First-principles data

Within HSE, the (010) surface of LaPdGa2Si (Imm2) (12.6 Å film) is found to have a work function Φ of 3.81 eV.
The (001) surface plane of Pd4Au3 (Immm, orthorhombic) (9.9 Å film) was studied in BEEF-vdW, where its work function Φ equals 5.03 eV.
Within TASK, the (11-20) surface plane of CaHg2 (P6/mmm, hexagonal) (4.9 Å film) is found to have a work function Φ of 2.80 eV.
Within HSE, the (11-20) surface of AgCu3Al2 (P3m1) (5.5 Å film) (remark: doubtful: the cells may differ in a second way, such as a distortion that only some of them made, so their differences needn't come from the stated change) is found to have a work function Φ of 4.17 eV.